Relaxed structures from a DFT study of the C vacancy at the C core of the Frank partial of vacancy type in SiC (P63mc)

They can include metastable forms and reference structures, such as a clean host or a free molecule. Learned potentials proposed many of the starting structures, and made any amorphous part.

The defect in the dipole's cell (C359Si360, charge +2), relaxed in r2SCAN:
719
Lattice="15.9459 -19.0004 0.0069 16.0182 19.0004 0.1043 0 0 12.3107" pbc="T T T"
Si 21.266 -10.872 0.049
Si 19.475 -8.428 0.049
C 14.2 -6.493 0.034
C 21.255 -8.988 0.054
C 19.483 -6.542 0.066
Si 15.988 -5.932 0.055
Si 21.239 -5.86 0.071
C 16.032 -4.061 0.083
C 21.254 -3.995 0.088
Si 17.797 -3.437 0.095
Si 12.565 -3.349 0.061
C 17.869 -1.564 0.131
C 12.684 -1.52 0.115
Si 10.982 -0.885 0.125
Si 16.132 -0.937 0.13
Si 21.357 -0.913 0.141
C 8.972 2.883 0.115
C 14.285 3.407 0.132
C 19.487 3.419 0.14
Si 10.73 3.76 0.125
Si 21.245 3.984 0.138
Si 16.028 4.055 0.13
C 10.686 5.612 0.1
Si 7.12 5.763 0.065
C 21.272 5.846 0.102
C 16.006 5.928 0.109
Si 12.459 6.381 0.102
Si 17.768 6.567 0.107
C 7.129 7.664 0.064
C 12.47 8.257 0.087
C 17.768 8.461 0.088
Si 10.663 8.691 0.079
Si 15.992 9.078 0.086
C 10.667 10.569 0.064
C 11.008 0.903 0.185
C 16.115 0.928 0.162
Si 9.196 1.039 0.207
Si 14.382 1.549 0.161
Si 19.534 1.549 0.202
C 21.27 0.916 0.29
C 25.261 0.46 1.349
C 8.051 -3.464 1.424
C 16.786 -16.749 1.5
C 18.618 -14.193 1.543
C 13.233 -14.041 1.513
Si 15.03 -13.488 1.53
C 9.733 -11.109 1.52
Si 13.288 -10.83 1.54
C 7.951 -8.407 1.503
Si 11.522 -8.165 1.533
C 11.527 -6.279 1.541
C 6.176 -5.711 1.499
Si 8.003 -5.359 1.482
C 2.641 -2.897 1.479
Si 4.456 -2.293 1.497
Si 24.228 -1.102 1.538
C 4.454 -0.347 1.53
Si 0.785 0.329 1.46
Si 27.186 0.529 1.489
Si 2.661 2.889 1.51
Si 20.399 -13.494 1.56
C 15.044 -11.571 1.551
C 20.401 -11.573 1.579
Si 18.606 -10.987 1.57
C 18.599 -9.09 1.583
C 13.271 -8.936 1.551
C 23.927 -8.739 1.601
Si 16.832 -8.455 1.575
Si 22.12 -8.296 1.597
C 16.846 -6.566 1.593
C 22.12 -6.431 1.607
Si 18.613 -5.934 1.606
Si 13.349 -5.842 1.574
Si 23.869 -5.705 1.599
C 18.647 -4.062 1.629
C 13.4 -3.989 1.605
C 23.846 -3.886 1.596
Si 15.187 -3.421 1.624
Si 20.398 -3.402 1.634
Si 9.877 -3.096 1.568
Si 25.5 -2.972 1.593
C 29.116 -2.931 1.575
C 30.896 -0.304 1.558
C 6.32 2.367 1.583
C 27.365 2.518 1.573
Si 29.186 3.024 1.592
Si 8.024 3.339 1.635
Si 23.875 3.793 1.577
C 8.024 5.233 1.621
C 23.931 5.64 1.59
C 13.365 5.838 1.645
C 18.636 5.928 1.649
Si 25.753 5.992 1.607
Si 9.775 6.111 1.632
Si 15.123 6.535 1.645
Si 20.412 6.499 1.639
C 9.798 7.989 1.62
Si 7.983 8.388 1.603
C 15.123 8.422 1.628
C 20.416 8.383 1.622
Si 23.995 8.7 1.61
Si 13.33 8.945 1.623
Si 18.654 9.069 1.625
C 13.322 10.844 1.606
C 18.644 10.973 1.613
Si 11.514 11.304 1.601
Si 22.202 11.373 1.614
Si 16.859 11.632 1.608
C 11.501 13.218 1.59
C 16.849 13.557 1.594
Si 13.221 14.091 1.585
Si 18.64 14.174 1.6
Si 14.975 16.757 1.57
C 15.265 -1.556 1.662
C 20.488 -1.542 1.673
C 10.009 -1.258 1.693
Si 13.538 -0.923 1.669
Si 18.729 -0.937 1.675
C 8.805 -0.307 1.692
C 13.533 0.919 1.699
C 18.688 0.927 1.73
Si 11.792 1.497 1.715
Si 16.952 1.561 1.701
C 11.662 3.312 1.669
C 16.889 3.436 1.672
C 22.089 3.356 1.681
Si 13.403 3.988 1.666
Si 18.637 4.052 1.675
Si 22.164 1.511 1.868
Si 6.116 0.471 2.014
C 7.528 -0.747 2.079
Si 24.479 1.271 2.834
Si 7.219 -2.587 2.868
C 14.04 -16.693 3.025
Si 15.868 -16.094 3.043
Si 8.86 -7.894 3.049
C 8.853 -5.998 3.034
Si 5.319 -4.962 3.033
C 5.371 -2.986 3.004
C 1.661 -0.323 3.015
Si 3.454 0.316 3.039
C 15.913 -14.171 3.067
Si 17.708 -13.547 3.085
Si 12.382 -13.304 3.055
C 17.718 -11.63 3.104
C 12.387 -11.391 3.075
Si 15.943 -10.968 3.095
Si 21.261 -10.868 3.128
Si 10.642 -10.586 3.063
C 15.938 -9.073 3.108
C 21.253 -8.986 3.132
C 10.61 -8.694 3.069
Si 14.183 -8.372 3.097
Si 19.473 -8.426 3.127
Si 24.801 -8.032 3.141
C 14.199 -6.492 3.114
C 19.483 -6.541 3.143
C 24.804 -6.164 3.138
Si 15.987 -5.931 3.133
Si 21.239 -5.86 3.148
Si 10.681 -5.608 3.088
Si 26.525 -5.263 3.135
C 10.724 -3.742 3.122
Si 22.993 -3.313 3.134
C 26.497 -3.334 3.13
Si 28.16 -2.332 3.108
C 23.155 -1.417 3.108
C 28.061 -0.271 3.052
Si 29.955 0.356 3.094
C 3.561 2.257 3.062
Si 5.351 3.018 3.104
C 24.696 3.089 3.096
Si 26.542 3.319 3.12
C 5.359 4.932 3.11
C 26.601 5.241 3.143
Si 7.109 5.775 3.147
Si 23.072 6.318 3.14
C 7.125 7.671 3.142
C 23.076 8.193 3.148
C 10.666 10.568 3.141
C 15.977 10.981 3.148
Si 14.176 11.553 3.143
Si 19.54 11.578 3.149
C 14.151 13.494 3.128
C 19.538 13.508 3.135
Si 15.928 14.186 3.129
C 15.901 16.115 3.115
Si 17.711 16.751 3.118
C 16.031 -4.059 3.161
C 21.254 -3.995 3.165
Si 12.563 -3.354 3.152
Si 17.796 -3.437 3.172
C 17.866 -1.564 3.206
C 12.684 -1.524 3.215
Si 10.979 -0.903 3.249
Si 16.127 -0.937 3.206
Si 21.357 -0.913 3.218
C 16.107 0.928 3.234
Si 14.371 1.546 3.23
C 8.948 2.855 3.186
C 14.284 3.405 3.205
C 19.488 3.419 3.218
Si 10.726 3.752 3.197
Si 21.245 3.984 3.216
Si 16.027 4.054 3.206
C 10.679 5.605 3.176
C 21.273 5.845 3.18
C 16.005 5.927 3.186
Si 12.456 6.378 3.18
Si 17.767 6.567 3.184
C 12.468 8.254 3.165
C 17.767 8.46 3.167
Si 10.661 8.69 3.157
Si 21.32 8.938 3.16
Si 15.991 9.076 3.164
C 21.304 10.832 3.153
C 10.97 0.888 3.263
Si 19.535 1.549 3.279
C 21.271 0.916 3.367
Si 9.168 1.027 3.407
Si 6.064 0.45 4.416
C 25.261 0.459 4.428
Si 7.979 -5.256 4.541
C 8.011 -3.34 4.462
C 2.622 -2.901 4.548
Si 4.436 -2.289 4.549
C 16.767 -16.749 4.587
C 18.608 -14.184 4.629
C 13.234 -14.041 4.592
Si 15.03 -13.489 4.609
C 15.044 -11.571 4.629
C 9.732 -11.107 4.598
Si 13.289 -10.829 4.618
C 13.271 -8.936 4.63
C 7.946 -8.404 4.584
Si 11.523 -8.164 4.615
C 11.53 -6.281 4.627
C 6.173 -5.685 4.567
Si 24.228 -1.103 4.616
C 4.343 -0.341 4.569
C 30.875 -0.307 4.648
Si 0.746 0.329 4.56
Si 27.186 0.529 4.569
C 6.274 2.408 4.646
Si 2.636 2.899 4.603
Si 20.385 -13.474 4.658
C 20.395 -11.561 4.665
Si 18.602 -10.982 4.651
C 18.597 -9.087 4.661
C 23.927 -8.738 4.679
Si 16.83 -8.453 4.653
Si 22.12 -8.296 4.675
C 16.845 -6.565 4.671
C 22.12 -6.43 4.685
Si 18.612 -5.933 4.684
Si 13.35 -5.842 4.656
Si 23.869 -5.705 4.677
C 18.646 -4.061 4.706
C 13.403 -3.99 4.689
C 23.846 -3.886 4.674
Si 15.188 -3.421 4.704
Si 20.398 -3.402 4.711
Si 9.828 -3.035 4.654
Si 25.5 -2.973 4.671
C 29.11 -2.934 4.654
C 15.272 -1.556 4.742
C 20.487 -1.542 4.749
C 27.365 2.517 4.652
Si 29.186 3.024 4.672
Si 8.002 3.336 4.718
C 11.663 3.309 4.736
C 16.889 3.436 4.747
Si 23.875 3.793 4.655
Si 13.403 3.987 4.739
C 8.019 5.232 4.692
C 23.931 5.64 4.668
C 13.365 5.837 4.721
C 18.636 5.928 4.726
Si 25.753 5.993 4.685
Si 9.773 6.109 4.71
Si 15.123 6.535 4.722
Si 20.412 6.5 4.717
C 9.797 7.987 4.697
Si 7.982 8.389 4.682
C 15.122 8.421 4.705
C 20.415 8.383 4.701
Si 23.994 8.704 4.69
Si 13.33 8.944 4.701
Si 18.654 9.071 4.702
C 13.321 10.843 4.684
C 18.644 10.974 4.688
Si 11.513 11.304 4.678
Si 22.205 11.397 4.687
Si 16.858 11.631 4.685
C 11.499 13.217 4.668
C 16.844 13.554 4.67
Si 13.219 14.089 4.664
Si 18.636 14.172 4.67
Si 14.965 16.754 4.652
C 9.933 -1.193 4.806
Si 13.548 -0.923 4.753
Si 18.728 -0.937 4.751
C 13.533 0.919 4.769
C 18.687 0.927 4.804
Si 11.791 1.496 4.802
Si 16.951 1.56 4.773
C 22.089 3.356 4.759
Si 18.637 4.052 4.751
Si 22.164 1.511 4.946
C 8.722 -0.084 4.983
C 7.253 -0.543 5.5
Si 7.166 -2.497 5.93
Si 24.478 1.271 5.913
C 14.038 -16.693 6.109
Si 15.864 -16.094 6.131
Si 12.381 -13.303 6.133
Si 10.639 -10.581 6.14
C 10.604 -8.687 6.146
Si 8.853 -7.867 6.118
C 8.84 -5.961 6.094
Si 5.314 -4.953 6.098
C 5.346 -2.997 6.065
C 1.674 -0.321 6.099
C 28.059 -0.272 6.136
Si 3.481 0.323 6.106
C 3.558 2.258 6.14
C 15.911 -14.171 6.15
Si 17.705 -13.546 6.171
C 17.717 -11.63 6.186
C 12.385 -11.389 6.153
Si 15.942 -10.968 6.174
Si 21.261 -10.866 6.211
C 15.938 -9.073 6.187
C 21.253 -8.984 6.212
Si 14.183 -8.371 6.175
Si 19.474 -8.426 6.206
Si 24.801 -8.032 6.219
C 14.2 -6.492 6.193
C 19.483 -6.54 6.221
C 24.804 -6.163 6.216
Si 15.987 -5.93 6.212
Si 21.239 -5.86 6.226
Si 10.67 -5.586 6.159
Si 26.525 -5.263 6.214
C 16.032 -4.06 6.24
C 21.254 -3.995 6.243
C 10.714 -3.716 6.19
Si 12.556 -3.344 6.227
Si 22.993 -3.313 6.211
C 26.496 -3.334 6.209
Si 28.16 -2.332 6.189
C 23.154 -1.417 6.185
Si 29.953 0.355 6.184
Si 5.356 2.988 6.176
C 24.696 3.089 6.174
Si 26.542 3.319 6.199
C 5.361 4.92 6.193
C 26.601 5.242 6.221
Si 7.107 5.773 6.224
Si 23.072 6.319 6.218
C 7.125 7.671 6.218
C 23.075 8.194 6.226
C 12.469 8.255 6.242
C 17.767 8.461 6.243
Si 10.662 8.69 6.234
Si 21.32 8.945 6.235
Si 15.991 9.077 6.241
C 10.666 10.568 6.219
C 21.306 10.84 6.226
C 15.977 10.981 6.226
Si 14.176 11.554 6.22
Si 19.54 11.581 6.224
C 14.151 13.494 6.205
C 19.534 13.506 6.209
Si 15.929 14.187 6.206
C 15.902 16.116 6.193
Si 17.715 16.753 6.196
Si 17.797 -3.437 6.25
C 17.869 -1.564 6.285
C 12.687 -1.516 6.291
Si 10.982 -0.876 6.322
Si 16.131 -0.937 6.284
Si 21.357 -0.913 6.295
C 16.113 0.928 6.307
Si 14.379 1.548 6.304
C 8.972 2.868 6.251
C 14.286 3.407 6.279
C 19.487 3.419 6.295
Si 10.728 3.752 6.271
Si 21.245 3.984 6.293
Si 16.028 4.055 6.281
C 10.685 5.606 6.25
C 21.272 5.845 6.258
C 16.006 5.928 6.263
Si 12.458 6.379 6.256
Si 17.768 6.568 6.261
C 11.017 0.913 6.366
C 21.27 0.916 6.444
Si 9.199 1.023 6.45
Si 19.533 1.549 6.356
Si 6.31 0.277 7.377
C 8.002 -3.313 7.534
C 25.26 0.46 7.507
C 6.171 -5.679 7.639
Si 7.973 -5.231 7.605
C 2.635 -2.899 7.624
Si 4.454 -2.302 7.601
C 4.486 -0.346 7.566
Si 0.785 0.329 7.646
Si 27.185 0.529 7.649
C 16.78 -16.749 7.672
C 18.614 -14.191 7.712
C 13.232 -14.04 7.671
Si 15.028 -13.487 7.689
Si 20.395 -13.489 7.737
C 15.042 -11.57 7.708
C 20.399 -11.569 7.747
C 9.73 -11.106 7.675
Si 18.605 -10.985 7.731
Si 13.287 -10.828 7.696
C 18.599 -9.089 7.74
C 13.268 -8.934 7.707
Si 16.832 -8.454 7.731
C 7.947 -8.396 7.656
Si 11.52 -8.158 7.689
C 16.847 -6.566 7.749
C 11.524 -6.271 7.699
Si 13.347 -5.838 7.731
Si 9.825 -3.015 7.722
Si 25.5 -2.972 7.75
C 29.116 -2.932 7.734
Si 24.227 -1.102 7.694
C 30.895 -0.305 7.734
C 6.34 2.315 7.661
C 27.364 2.518 7.731
Si 2.654 2.89 7.684
Si 23.874 3.793 7.732
C 23.931 5.64 7.745
C 11.501 13.218 7.747
C 16.848 13.557 7.747
Si 13.222 14.091 7.742
Si 18.641 14.172 7.744
Si 14.975 16.757 7.733
C 23.927 -8.738 7.757
Si 22.121 -8.295 7.754
C 22.121 -6.43 7.763
Si 18.614 -5.933 7.762
Si 23.869 -5.705 7.756
C 18.648 -4.061 7.784
C 13.398 -3.987 7.765
C 23.846 -3.886 7.752
Si 15.187 -3.421 7.782
Si 20.399 -3.402 7.789
C 15.274 -1.556 7.821
C 20.489 -1.542 7.827
Si 13.551 -0.918 7.83
Si 18.73 -0.937 7.829
C 13.568 0.923 7.849
Si 29.184 3.025 7.753
Si 8.035 3.337 7.768
C 11.679 3.324 7.813
C 16.887 3.437 7.825
C 22.088 3.356 7.837
Si 13.412 3.994 7.815
Si 18.636 4.052 7.829
C 8.025 5.236 7.764
C 13.371 5.843 7.798
C 18.636 5.928 7.804
Si 25.752 5.994 7.762
Si 9.779 6.111 7.784
Si 15.126 6.538 7.799
Si 20.412 6.501 7.794
C 9.799 7.989 7.773
Si 7.984 8.388 7.759
C 15.124 8.424 7.783
C 20.415 8.385 7.776
Si 23.994 8.709 7.764
Si 13.332 8.946 7.778
Si 18.654 9.072 7.779
C 13.323 10.845 7.762
C 18.644 10.974 7.765
Si 11.514 11.305 7.756
Si 22.206 11.403 7.76
Si 16.86 11.632 7.762
C 9.961 -1.181 7.881
C 18.687 0.927 7.882
Si 11.84 1.512 7.872
Si 16.951 1.561 7.852
Si 22.163 1.511 8.023
C 8.778 -0.076 8.09
C 7.33 -0.558 8.664
Si 7.174 -2.509 9.015
Si 24.476 1.272 8.99
C 5.36 -3.007 9.14
C 14.042 -16.691 9.186
Si 15.871 -16.094 9.207
C 15.913 -14.171 9.228
Si 17.709 -13.549 9.247
Si 12.38 -13.302 9.211
C 12.384 -11.388 9.23
Si 10.638 -10.582 9.216
C 10.604 -8.687 9.221
Si 8.854 -7.874 9.191
C 8.841 -5.963 9.161
Si 10.672 -5.583 9.233
Si 5.317 -4.959 9.168
C 1.769 -0.32 9.177
C 28.064 -0.27 9.213
Si 3.645 0.315 9.17
C 3.611 2.241 9.214
Si 5.416 2.923 9.223
C 17.717 -11.633 9.264
Si 15.943 -10.968 9.252
Si 21.265 -10.87 9.287
C 15.938 -9.074 9.264
C 21.255 -8.987 9.289
Si 14.183 -8.371 9.251
Si 19.475 -8.427 9.283
Si 24.802 -8.032 9.296
C 14.201 -6.493 9.267
C 19.484 -6.542 9.299
C 24.804 -6.163 9.294
Si 15.988 -5.931 9.288
Si 21.239 -5.86 9.304
Si 26.526 -5.262 9.292
C 16.033 -4.061 9.316
C 21.254 -3.995 9.321
C 10.704 -3.71 9.268
Si 17.798 -3.437 9.327
Si 12.554 -3.341 9.304
Si 22.993 -3.312 9.289
C 26.498 -3.333 9.287
Si 28.163 -2.33 9.267
C 23.154 -1.416 9.263
Si 29.963 0.357 9.26
C 9.005 2.906 9.316
C 24.694 3.09 9.251
Si 26.541 3.319 9.277
Si 10.748 3.77 9.345
C 5.389 4.881 9.259
C 26.6 5.242 9.298
C 10.695 5.618 9.328
Si 7.119 5.766 9.298
C 21.272 5.846 9.335
C 16.007 5.929 9.342
Si 23.072 6.319 9.294
Si 12.463 6.385 9.333
Si 17.768 6.568 9.339
C 7.128 7.666 9.296
C 23.075 8.194 9.3
C 12.471 8.259 9.32
C 17.768 8.462 9.321
Si 10.664 8.691 9.311
Si 21.32 8.942 9.31
Si 15.992 9.079 9.319
C 10.667 10.569 9.296
C 21.306 10.838 9.3
C 15.978 10.984 9.304
Si 14.178 11.556 9.298
Si 19.54 11.579 9.3
C 14.156 13.498 9.284
C 19.538 13.506 9.287
Si 15.937 14.192 9.284
C 15.922 16.123 9.273
Si 17.748 16.757 9.275
C 17.872 -1.564 9.362
C 12.689 -1.515 9.372
Si 10.984 -0.867 9.39
Si 16.135 -0.936 9.361
Si 21.356 -0.913 9.373
C 11.082 0.92 9.43
C 16.119 0.928 9.39
Si 19.532 1.549 9.434
Si 14.388 1.551 9.389
C 14.286 3.409 9.362
C 19.486 3.42 9.373
Si 21.244 3.984 9.37
Si 16.028 4.056 9.362
C 21.269 0.916 9.522
Si 9.295 1.093 9.475
Si 6.726 0.305 10.432
C 7.997 -3.343 10.633
C 25.26 0.46 10.583
C 16.796 -16.75 10.74
C 13.232 -14.039 10.747
C 7.948 -8.404 10.731
C 6.173 -5.696 10.718
Si 7.987 -5.302 10.687
C 2.668 -2.892 10.709
Si 4.505 -2.298 10.679
C 4.674 -0.369 10.699
Si 0.818 0.328 10.709
Si 27.186 0.53 10.724
C 6.419 2.307 10.745
C 18.624 -14.199 10.782
Si 15.029 -13.487 10.765
Si 20.409 -13.509 10.803
C 15.042 -11.57 10.785
C 20.404 -11.582 10.818
C 9.731 -11.108 10.752
Si 18.609 -10.99 10.806
Si 13.287 -10.829 10.773
C 18.601 -9.092 10.816
C 13.27 -8.936 10.784
C 23.928 -8.739 10.834
Si 16.833 -8.456 10.808
Si 22.121 -8.296 10.831
Si 11.522 -8.164 10.763
C 16.847 -6.567 10.826
C 22.121 -6.43 10.841
C 11.528 -6.279 10.769
Si 18.614 -5.934 10.839
Si 13.35 -5.842 10.805
Si 23.869 -5.705 10.833
C 13.403 -3.991 10.836
C 23.846 -3.886 10.829
Si 9.821 -3.012 10.8
Si 25.5 -2.972 10.827
C 29.121 -2.929 10.81
Si 24.227 -1.102 10.771
C 30.913 -0.303 10.801
C 27.364 2.518 10.807
Si 2.676 2.881 10.75
Si 29.185 3.026 10.828
Si 8.062 3.35 10.848
Si 23.874 3.794 10.81
C 8.039 5.24 10.845
C 23.93 5.641 10.822
Si 25.752 5.993 10.839
Si 7.985 8.386 10.837
Si 23.995 8.702 10.84
C 13.324 10.846 10.84
C 18.645 10.973 10.842
Si 11.515 11.305 10.834
Si 22.204 11.382 10.836
Si 16.861 11.634 10.84
C 11.503 13.219 10.824
C 16.855 13.561 10.826
Si 13.224 14.093 10.819
Si 18.649 14.178 10.819
Si 14.984 16.76 10.807
C 18.647 -4.062 10.862
Si 15.19 -3.421 10.856
Si 20.398 -3.402 10.867
C 15.28 -1.557 10.896
C 20.488 -1.542 10.906
C 9.873 -1.151 10.922
Si 13.561 -0.917 10.901
Si 18.73 -0.937 10.908
C 13.567 0.924 10.937
Si 16.952 1.561 10.934
C 11.67 3.323 10.903
C 16.888 3.437 10.905
C 22.088 3.357 10.914
Si 13.409 3.994 10.899
Si 18.637 4.052 10.908
C 13.369 5.843 10.878
C 18.636 5.928 10.882
Si 9.784 6.115 10.863
Si 15.126 6.538 10.878
Si 20.412 6.5 10.871
C 9.801 7.991 10.852
C 15.124 8.424 10.861
C 20.416 8.384 10.853
Si 13.332 8.947 10.857
Si 18.654 9.07 10.856
C 8.688 0.055 11.016
C 18.688 0.927 10.963
Si 11.837 1.511 10.961
Si 22.163 1.511 11.101
Si 24.477 1.272 12.067
C 8.851 -5.996 12.245
Si 7.175 -2.979 12.208
C 1.77 -0.319 12.239
Si 3.649 0.315 12.243
C 14.044 -16.691 12.258
Si 15.874 -16.094 12.275
C 15.914 -14.171 12.3
Si 17.711 -13.55 12.317
Si 12.381 -13.304 12.288
C 17.718 -11.633 12.337
C 12.386 -11.39 12.308
Si 15.943 -10.969 12.327
Si 10.641 -10.587 12.294
C 15.939 -9.074 12.341
C 10.609 -8.695 12.299
Si 14.183 -8.372 12.329
Si 8.861 -7.895 12.269
Si 10.68 -5.603 12.302
Si 5.31 -5.037 12.266
C 10.721 -3.73 12.324
C 5.358 -3.005 12.254
Si 28.163 -2.33 12.341
C 23.154 -1.417 12.341
C 28.065 -0.269 12.285
Si 29.964 0.357 12.327
C 3.617 2.239 12.283
Si 5.424 2.91 12.301
C 24.695 3.09 12.329
C 5.393 4.874 12.333
C 15.923 16.124 12.348
Si 17.749 16.759 12.347
Si 24.802 -8.032 12.374
C 24.804 -6.163 12.371
Si 26.526 -5.262 12.369
Si 22.993 -3.313 12.367
C 26.498 -3.333 12.363
Si 26.541 3.319 12.353
C 26.6 5.242 12.376
Si 23.072 6.317 12.372
C 23.076 8.193 12.379
Si 21.32 8.936 12.389
C 21.305 10.833 12.381
C 15.979 10.983 12.381
Si 14.178 11.556 12.376
Si 19.536 11.565 12.381
C 14.157 13.499 12.361
C 19.528 13.501 12.369
Si 15.937 14.193 12.361
